Computed values

[r2SCAN] SnHfO4 (P-421m), +1.5% uniaxial strain along [110]: lattice parameter along the a axis = 4.832 Å, length of lattice vector c = 6.391 Å, mass density = 8.040 g/cm3, mean NN distance = 2.076 Å, d_min(O–first shell) = 2.063 Å, distance from O to its farthest first-shell neighbor = 2.098 Å
[PBE] Ca2MnMoSb4 (P-4m2, No. 115), at 6 GPa (remark: doubtful): lattice parameter along the a axis = 4.183 Å, length of lattice vector c = 10.37 Å, mass density = 6.571 g/cm3, mean NN distance = 2.876 Å, mean bond length between the Mn site and its 8 nearest neighbours = 2.832 Å
[r2SCAN] N4Nb2TiZr (R3m, No. 160), -2% biaxial strain in the (0001) plane: lattice parameter along the a axis = 3.063 Å, length of lattice vector c = 31.15 Å, mass density = 7.499 g/cm3, mean NN distance = 2.174 Å, d_min(Zr–first shell) = 2.238 Å, distance from Zr to its farthest first-shell neighbor = 2.254 Å
[PBEsol] NbO4V (Cmmm, No. 65), -3.6% uniaxial strain along [100]: lattice parameter along the a axis = 6.332 Å, b lattice parameter = 6.613 Å, length of lattice vector c = 3.032 Å, mass density = 5.437 g/cm3, mean NN distance = 1.957 Å, d_min(V–first shell) = 1.943 Å
[PBEsol] AsGaPTl (P3m1, No. 156): lattice parameter along the a axis = 4.095 Å, length of lattice vector c = 6.835 Å, mass density = 6.358 g/cm3, mean NN distance = 2.489 Å, d_min(P–first shell) = 2.460 Å, distance from P to its farthest first-shell neighbor = 2.589 Å
[PBE+D3(BJ)] Ga3InSSe3 (P3m1, No. 156), -0.8% biaxial strain in the (0001) plane: lattice parameter along the a axis = 3.755 Å, mass density = 5.052 g/cm3, mean NN distance = 2.482 Å, d_min(Se–first shell) = 2.468 Å, distance from Se to its farthest first-shell neighbor = 2.604 Å, strain along the (0001) plane normal = 0.424 %
[PBEsol] Fe2Ni2Pd3Pt (Pmm2, No. 25), -0.8% biaxial strain in the (001) plane: lattice parameter along the a axis = 3.687 Å, b lattice parameter = 3.722 Å, length of lattice vector c = 7.517 Å, mass density = 11.97 g/cm3, mean NN distance = 2.579 Å, d_min(Pd–first shell) = 2.536 Å
[PBEsol] Ge3N4 (I-43d, No. 220), +1.5% biaxial strain in the (111) plane: lattice parameter along the a axis = 6.861 Å, mass density = 5.635 g/cm3, mean NN distance = 1.855 Å, d_min(N–first shell) = 1.853 Å, distance from N to its farthest first-shell neighbor = 1.866 Å, strain along the (111) plane normal = -0.665 % [observed: unstrained Ge3N4 (rhombohedral, R-3): density 5.29 g/cm³ (X-ray)]
[PBE+D3(BJ)] AlB7P8 (P-6m2, No. 187), at 6 GPa: lattice parameter along the a axis = 6.523 Å, length of lattice vector c = 6.131 Å, mass density = 2.576 g/cm3, mean NN distance = 1.862 Å, d_min(B–first shell) = 1.798 Å, distance from B to its farthest first-shell neighbor = 1.885 Å
[PBEsol] AlCuPt2 (P3m1, No. 156), at 10 GPa: lattice parameter along the a axis = 2.732 Å, length of lattice vector c = 8.321 Å, mass density = 14.85 g/cm3, mean NN distance = 2.518 Å, mean bond length between the Cu site and its 12 nearest neighbours = 2.636 Å
[PBE] BrCsGeI2 (Pmmm, No. 47), at 1 GPa: lattice parameter along the a axis = 4.374 Å, b lattice parameter = 5.465 Å, length of lattice vector c = 8.055 Å, mass density = 4.651 g/cm3, mean NN distance = 3.105 Å, d_min(I–first shell) = 3.031 Å
[PBE] BiO4Ta (Cmmm, No. 65): lattice parameter along the a axis = 7.251 Å, b lattice parameter = 7.392 Å, length of lattice vector c = 3.248 Å, mass density = 8.660 g/cm3, mean NN distance = 2.052 Å [observed: BiO4Ta (phase not stated): density 9.149 g/cm³ (from XRD lattice parameters)]
[PBEsol] GeSi3Ti3Zr (Pm, No. 6), -1.6% biaxial strain in the (001) plane: lattice parameter along the a axis = 5.000 Å, b lattice parameter = 3.626 Å, length of lattice vector c = 6.735 Å, mass density = 5.326 g/cm3, mean NN distance = 2.497 Å, d_min(Zr–first shell) = 2.588 Å
[PBE] Al2BFeTa3 (Fd-3m, No. 227): lattice parameter along the a axis = 11.70 Å
[PBEsol] NbO6SnSr2 (P4/mmm, No. 123), at 12 GPa: lattice parameter along the a axis = 5.615 Å, length of lattice vector c = 3.956 Å, mass density = 6.428 g/cm3, mean NN distance = 2.144 Å, mean bond length between the Sn site and its 6 nearest neighbours = 1.986 Å
[PBE] Ba2HfO4 (I4/mmm), at 8 GPa: lattice parameter along the a axis = 4.112 Å, length of lattice vector c = 13.31 Å, mass density = 7.631 g/cm3, mean NN distance = 2.220 Å, distance from Ba to its farthest first-shell neighbor = 2.910 Å, volumetric strain = -6.049 %
[PBE] Al3Cu2Rh (P4mm, No. 99), at 1.5 GPa: lattice parameter along the a axis = 2.831 Å, length of lattice vector c = 10.63 Å, mass density = 6.061 g/cm3, mean NN distance = 2.575 Å, mean bond length between the Rh site and its 12 nearest neighbours = 2.658 Å
[r2SCAN] Nb4As3P (C2), -1.6% biaxial strain in the (010) plane: lattice parameter along the a axis = 4.770 Å, b lattice parameter = 11.85 Å, length of lattice vector c = 4.772 Å, mass density = 7.722 g/cm3, mean NN distance = 2.569 Å, d_min(Nb–first shell) = 2.557 Å
[PBE+U] Cr4Pb2O9F2 (C2/m): lattice parameter along the a axis = 14.55 Å, b lattice parameter = 3.804 Å, length of lattice vector c = 10.21 Å, angle between the a and c axes of the conventional cell = 132.8 °
[PBE] GeO8Sn3 (Immm, No. 71), -0.75% uniaxial strain along [010]: lattice parameter along the a axis = 6.334 Å, b lattice parameter = 6.661 Å, length of lattice vector c = 6.723 Å, mass density = 6.519 g/cm3, mean NN distance = 1.986 Å, d_min(Sn–first shell) = 2.022 Å
[PBE+D3(BJ)] BiSbSeTe2 (C2/m, No. 12), +3% biaxial strain in the (100) plane: lattice parameter along the a axis = 19.13 Å, b lattice parameter = 4.369 Å, length of lattice vector c = 7.576 Å, mass density = 7.036 g/cm3, mean NN distance = 3.009 Å, d_min(Te–first shell) = 2.980 Å
[PBE] wurtzite ZnSe (P63mc): lattice parameter along the a axis = 4.050 Å, length of lattice vector c = 6.652 Å, mass density = 5.073 g/cm3, mean NN distance = 2.483 Å [observed: a = 3.98, c = 6.53 Å (wurtzite), density 5.26 g/cm³ (wurtzite, 300 K)]
[PBEsol] β-Fe2PO5 (I41/amd): lattice parameter along the a axis = 5.335 Å, length of lattice vector c = 12.44 Å, mass density = 4.177 g/cm3, mean NN distance = 1.730 Å [observed: a = 5.336, c = 12.457 Å (β); Fe2PO5 (α, Pnma): density 4.039 g/cm³ (single crystal)]
[PBE+D3(BJ)] Ga3InS2Se2 (P3m1, No. 156), at 1.5 GPa: lattice parameter along the a axis = 3.721 Å, length of lattice vector c = 15.52 Å, mass density = 4.872 g/cm3, mean NN distance = 2.447 Å, d_min(Se–first shell) = 2.463 Å, distance from Se to its farthest first-shell neighbor = 2.464 Å